Computed values

compound	symmetry	case	method	remark	Be 1s core-level shift with respect to Be_Ga in the -1 charge state [eV]
wurtzite GaN	P63mc	Be on Ga's site next to interstitial Li, charge 0, atom: Be with 4 N at 1.70 to 1.97 Å and 1 Li at 2.10 Å, part of the defect	r2SCAN ΔSCF	such values missed their lab check, which had only other elements	0.69
beta-Ga2O3	C2/m	Al on Ga's site next to Be on Ga's site, charge -1, on the Ga site with 6 O at 1.94 to 2.07 Å and the Ga site with 4 O at 1.84 to 1.87 Å, atom: Be with 4 O at 1.64 to 1.84 Å, part of the defect	HSE06 ΔSCF on r2SCAN geometries	such values missed their lab check, which had only other elements	0.03